First-principles data

- a-InGaZnO4 obtained at a quenching rate of 3 K ps⁻¹, O atom (bonded to 1 In and 3 Ga; 2.39 Å from the defect) at an O vacancy (charge +2; the missing O was bonded to 2 In and 2 Ga; nearest metals Ga at 2.0 Å, Ga at 2.3 Å, In at 2.5 Å, In at 2.5 Å and Ga at 3.0 Å): LAK on r2SCAN geometries (remark: such values missed their lab check; a learned potential made the glass) C_Q (e²qQ/h) of ¹⁷O 2.98 MHz
- amorphous In-Ga-Zn-O (In:Ga:Zn = 2:1:3), O atom (bonded to 1 Ga and 3 Zn at 1.97 to 2.06 Å), pristine structure from quench run 2: r2SCAN with semicore states (remark: such values missed their lab check; a learned potential made the glass) C_Q (e²qQ/h) of ¹⁷O 3.55 MHz
- amorphous ternary oxide containing indium and zinc in a mole ratio of 5 to 1, O atom (bonded to 3 In and 1 Zn; 3.25 Å from the defect) at an O vacancy (charge +2; the missing O was bonded to 4 In and 1 Zn; nearest metals Zn at 2.2 Å, In at 2.5 Å, In at 2.6 Å, In at 2.7 Å and In at 2.8 Å): HSE06 on r2SCAN geometries (remark: such values missed their lab check; a learned potential made the glass) C_Q (e²qQ/h) of ¹⁷O -1.80 MHz
- amorphous In-Ga-Zn-O (In:Ga:Zn = 5:1:6), O atom (bonded to 4 In; 2.29 Å from the defect) at an O vacancy (charge +2; the missing O was bonded to 4 In; nearest metals In at 1.8 Å, In at 2.2 Å, In at 2.2 Å, In at 2.8 Å and In at 3.6 Å): HSE06 on r2SCAN geometries (remark: such values missed their lab check; a learned potential made the glass; includes a lasting rearrangement of the glass; the sign means little, as η is near 1) C_Q (e²qQ/h) of ¹⁷O 1.93 MHz
- amorphous In-Ga-Zn-O (In:Ga:Zn = 1:4:1), O atom (bonded to 1 In and 2 Ga; 2.86 Å from the defect) at interstitial H (charge -1; as a hydroxyl; nearest metals Ga at 2.4 Å, Ga at 2.5 Å, In at 2.6 Å, Ga at 2.7 Å and In at 2.9 Å): HSE06 on r2SCAN geometries (remark: such values missed their lab check; a learned potential made the glass; metals trap two of the electrons, and in HSE06 such forms are almost never as stable as charge +1; includes a lasting rearrangement of the glass) C_Q (e²qQ/h) of ¹⁷O 4.48 MHz
- amorphous ternary oxide containing indium and zinc in a mole ratio of 1 to 5, O atom (bonded to 1 In and 3 Zn; 3.93 Å from the defect) at an O vacancy (charge +2; the missing O was bonded to 4 Zn; nearest metals Zn at 2.1 Å, Zn at 2.5 Å, Zn at 2.6 Å, Zn at 2.7 Å and Zn at 3.7 Å): LAK on r2SCAN geometries (remark: such values missed their lab check; a learned potential made the glass; includes a lasting rearrangement of the glass) C_Q (e²qQ/h) of ¹⁷O 5.19 MHz
- amorphous In-Ga-Zn-O (In:Ga:Zn = 1:3:2), O atom (bonded to 2 Ga and 2 Zn at 1.88 to 2.24 Å), pristine structure from quench run 1: r2SCAN with semicore states (remark: such values missed their lab check; a learned potential made the glass) C_Q (e²qQ/h) of ¹⁷O 3.68 MHz
- amorphous In-Ga-Zn-O (In:Ga:Zn = 10:1:1), O atom (bonded to 3 In; 2.51 Å from the defect) (the higher in coupling of 2 such) at an O vacancy holding two H (charge 0; as two H on metals; the missing O was bonded to 3 In; nearest metals In at 1.7 Å, In at 2.3 Å, In at 2.3 Å, In at 3.1 Å and In at 3.6 Å): LAK on r2SCAN geometries (remark: such values missed their lab check; a learned potential made the glass) C_Q (e²qQ/h) of ¹⁷O 4.37 MHz